| compound | case | theory | remark | bond dissociation energy at 0 K [eV] |
|---|---|---|---|---|
| vapor-phase GeH3(SiH3) splitting into neutral GeH3 and SiH3 fragments | - | ωB97M-V//ωB97X-D3(BJ) | not checked against measurements | 3.11 |
| gas-phase dissociation GaBr3(OMe2) → GaBr2(OMe2) + Br | - | r²SCAN-D4//ωB97X-D3(BJ) | not checked against measurements | 3.72 |
| the gas-phase dissociation SnF2I → SnF2 + I | - | CCSD(T)//ωB97X-D3(BJ) | not checked against measurements | 0.44 |
| the gas-phase dissociation InCl(NMe2)2 → InCl(NMe2) + NMe2 | - | r²SCAN-D4//ωB97X-D3(BJ) | not checked against measurements | 1.84 |
| gas-phase PbS homolysis to Pb and S | - | ωB97M-V//ωB97X-D3(BJ) | not checked against measurements; an atom's spin-orbit lowering may be too small | 3.73 |
| gas-phase dissociation SiF3(OPh) → SiF3 + OPh | - | r²SCAN-D4//ωB97X-D3(BJ) | not checked against measurements | 4.27 |
| the gas-phase dissociation SeS → Se + S | - | B2GP-PLYP-D3(BJ)//ωB97X-D3(BJ) | not checked against measurements | 3.77 |
| dissociation of SiBr2I into SiBrI and Br in the gas phase | - | ωB97M-V//ωB97X-D3(BJ) | not checked against measurements | 2.06 |
| the gas-phase dissociation MeC≡CMe → CH3CC + CH3 | parent molecule: 2-butyne | B2GP-PLYP-D3(BJ)//ωB97X-D3(BJ) | not checked against measurements | 5.44 |
| the gas-phase dissociation MeCp → C5H4 (SMILES [C]1C=CC=C1) + CH3 | parent molecule: methylcyclopentadienyl radical | B2GP-PLYP-D3(BJ)//ωB97X-D3(BJ) | not checked against measurements | 4.46 |
| the gas-phase dissociation SbCl2Br → SbClBr + Cl | - | ωB97M-V//ωB97X-D3(BJ) | not checked against measurements | 3.30 |
| the gas-phase dissociation SiMe2Br → SiMeBr + CH3 | - | ωB97M-V//ωB97X-D3(BJ) | not checked against measurements | 2.28 |
| the gas-phase dissociation SbOBr → SbO + Br | - | PBE0-D3(BJ)//ωB97X-D3(BJ) | not checked against measurements | 2.92 |
| the gas-phase dissociation AlF(OH)2 → AlF(OH) + OH | - | r²SCAN-D4//ωB97X-D3(BJ) | not checked against measurements | 5.26 |
| gas-phase dissociation SnMe(NH2)3 → Sn(NH2)3 + CH3 | - | r²SCAN-D4//ωB97X-D3(BJ) | not checked against measurements | 2.40 |
| gas-phase dissociation NHEt → MeCH=NH + H | parent molecule: ethylaminyl radical | CCSD(T)//ωB97X-D3(BJ) | not checked against measurements | 1.09 |
| the gas-phase dissociation Hf(OH)2 → Hf(OH) + OH | - | B2GP-PLYP-D3(BJ)//ωB97X-D3(BJ) | not checked against measurements | 5.68 |
| the gas-phase dissociation IrBr → Ir + Br | - | CCSD(T)//ωB97X-D3(BJ) | not checked against measurements; includes a large, rough spin-orbit shift | 2.99 |
| the gas-phase dissociation GeH(NH2) → Ge(NH2) + H | - | CCSD(T)//ωB97X-D3(BJ) | not checked against measurements | 2.95 |
| vapor-phase Te(SiH3)2 splitting into neutral Te(SiH3) and SiH3 fragments | - | B2GP-PLYP-D3(BJ)//ωB97X-D3(BJ) | not checked against measurements | 2.69 |
| dissociation of RhOBr2 into RhBr2 and O in the gas phase | - | r²SCAN-D4//ωB97X-D3(BJ) | not checked against measurements | 4.13 |
| gas-phase dissociation tBuNHNH2 → tBu + N2H3 | parent molecule: tert-butylhydrazine | r²SCAN-D4//ωB97X-D3(BJ) | not checked against measurements | 2.30 |
| gas-phase dissociation ZnH(OtBu) → ZnH + OtBu | - | PBE0-D3(BJ)//ωB97X-D3(BJ) | not checked against measurements | 3.62 |
| vapor-phase SiF(NH3) splitting into neutral SiF and NH3 fragments | - | ωB97M-V//ωB97X-D3(BJ) | not checked against measurements | 0.74 |